formula; symmetry; system; measured; method; remark; result
wurtzite AlAs; P63mc; -; -; r²SCAN; signs depend on the cell's orientation; "electro-optic coefficient r33 -0.75 pm/V; electro-optic coefficient r51 0.45 pm/V; electro-optic coefficient r13 0.41 pm/V"
Ti₄La₃BaO₁₂; No. 1; -; -; r²SCAN+U; -; "onset of opposite-spin states below the top of the valence band 3.09 eV; conduction band edge splitting ΔE_c between spin channels 0.06 eV"
cobalt triantimonide skutterudite; -; -; band gap = 0.2 eV (skutterudite, approximate), band gap = 0.23 eV (skutterudite); GW (G0W0@r²SCAN); -; "calculated minimum direct band gap 0.63 eV; QP renormalization factor Z_VBM 0.77; Z factor at the conduction band edge 0.69; calculated electronic band gap E_g with SOC included 0.59 eV; calculated spin-orbit-corrected direct band-gap energy 0.59 eV"
InBa₃Se₄Br; No. 140; vanadium dopant on an indium site; -; DD-RSH-CAM; -; "(2+/+) thermodynamic transition level above the valence band edge 0.11 eV; (2+/+) thermodynamic transition level below the conduction band edge 3.62 eV; (+/0) thermodynamic transition level above the valence band edge 0.56 eV; (0/-) thermodynamic transition level below the conduction band edge 1.21 eV"